HLE16 run on monoclinic Rb2Ba3Cu2Sb2S10 (C2/m), neutral Sb_S (next to 1 Cu and 1 S), supercell of 38 atoms finished: net spin magnetisation per cell = 0.997 μB, highest spin magnetic moment among all atomic sites = 0.337 μB
vdW-DF-cx run on tetragonal LiAgCl2 (I-42d), neutral V_Cl, supercell of 32 atoms finished: net spin magnetisation per cell = 1 μB, highest spin magnetic moment among all atomic sites = 0.297 μB
mBEEF run on ilmenite-type LiNbO3 (R-3), Fe substituting for Li, 1 in 8 finished: net spin magnetisation per cell = 3 μB, highest spin magnetic moment among all atomic sites = 3.522 μB
HSE06 run on monoclinic ordered Cd0.2Hg0.6Zn0.2S (Cm), neutral Hg_S (site 1 of 5), supercell of 30 atoms (remark: doubtful) finished: net spin magnetisation per cell = 0.000 μB
r²SCAN run on Na2YScSe4 (P2/m), neutral Sc vacancy, 32-atom cell (remark: doubtful: the moment doesn't fit the electron count, so bands are partly filled on this k-mesh) finished: net spin magnetisation per cell = 2 μB, highest spin magnetic moment among all atomic sites = 0.241 μB
GAM run on wurtzite MgSe (P6_3mc), Na_Mg, sublattice concentration 1/18 finished: net spin magnetisation per cell = 0.999 μB, highest spin magnetic moment among all atomic sites = 0.126 μB
r²SCAN run on Sc2C3N6 (R-3c), Pb substituting for Sc, 1 in 8 finished: net spin magnetisation per cell = 1 μB, highest spin magnetic moment among all atomic sites = 0.154 μB
N12 run on Ba2FeNbO6 (Fm-3m), Ta substituting for Nb, 1 in 4 (remark: not the ground state) finished: net spin magnetisation per cell = 20 μB, highest spin magnetic moment among all atomic sites = 3.870 μB
PBEsol run on two-layer pseudowollastonite (CaSiO3) (C2/c), Fe_Si (site 1 of 2), sublattice concentration 1/6 finished: net spin magnetisation per cell = 4 μB, highest spin magnetic moment among all atomic sites = 2.745 μB
r2SCAN+D3(BJ)-ATM run on orthorhombic RbKAuP (Amm2), C_P (4-fold site), sublattice concentration 1/8 finished: net spin magnetisation per cell = 1 μB, highest spin magnetic moment among all atomic sites = 0.361 μB
r²SCAN run on orthorhombic ZrTe5 (Cmcm), Co_Zr, sublattice concentration 1/6 (remark: doubtful: the moment doesn't fit the electron count, so bands are partly filled on this k-mesh) finished: net spin magnetisation per cell = 3.5 μB, highest spin magnetic moment among all atomic sites = 2.232 μB
PBEsol run on triclinic MgMn2P2O8F2 (P-1), Si_P, sublattice concentration 1/4 finished: net spin magnetisation per cell = 1 μB, highest spin magnetic moment among all atomic sites = 3.243 μB
LDA run on trigonal VHf3TaS10 (P3m1), neutral Hf_i, supercell of 45 atoms (remark: doubtful) finished: net spin magnetisation per cell = 3.225 μB
HSEsol run on trigonal ordered In0.75Ga0.25P0.75As0.25 (P3m1), neutral V_P (next to 4 In), supercell of 32 atoms (remark: doubtful) finished: net spin magnetisation per cell = 0.500 μB, highest spin magnetic moment among all atomic sites = 0.056 μB
PBEsol run on chalcopyrite CuBS2, Sn_B, sublattice concentration 1/8 (remark: doubtful) finished: net spin magnetisation per cell = 0.094 μB, highest spin magnetic moment among all atomic sites = 0.018 μB
r²SCAN run on BaSrPBr (R3m), neutral Sr vacancy, 28-atom cell finished: net spin magnetisation per cell = 2 μB, highest spin magnetic moment among all atomic sites = 0.238 μB
PBEsol run on PbTi3O7 (P21/m), V substituting for Ti (site 3 of 3), 1 in 12 finished: net spin magnetisation per cell = 1 μB
r2SCAN+D4 run on orthorhombic ordered GaP0.5As0.5 (Pmc2_1), neutral V_As (site 1 of 2), supercell of 32 atoms (remark: doubtful) finished: net spin magnetisation per cell = 0.333 μB, highest spin magnetic moment among all atomic sites = 0.043 μB
r²SCAN run on trigonal Ta3MnGa2C2 (P3m1) (remark: doubtful) finished: net spin magnetisation per cell = 11.88 μB
r²SCAN run on tetragonal Ba2ZrSnO6 (P4/mmm), neutral V_Ba, supercell of 30 atoms finished: net spin magnetisation per cell = 2 μB, highest spin magnetic moment among all atomic sites = 0.156 μB
r²SCAN run on VPtSe4, P_Se (site 3 of 4) in a sheet, x_P = 6.25% finished: net spin magnetisation per cell = 3 μB, highest spin magnetic moment among all atomic sites = 1.225 μB
r²SCAN run on monoclinic ZnN6 (C2), P_Zn, x_P = 12.5% finished: net spin magnetisation per cell = 1 μB, highest spin magnetic moment among all atomic sites = 0.206 μB
PBEsol run on beta-ZnP2, B_P (site 4 of 4), sublattice concentration 1/16 (remark: doubtful) finished: net spin magnetisation per cell = 0.274 μB, highest spin magnetic moment among all atomic sites = 0.041 μB
LDA run on KLaTi2O6 (C2/m), N substituting for O (4-fold site), 1 in 18 finished: net spin magnetisation per cell = 1 μB, highest spin magnetic moment among all atomic sites = 0.855 μB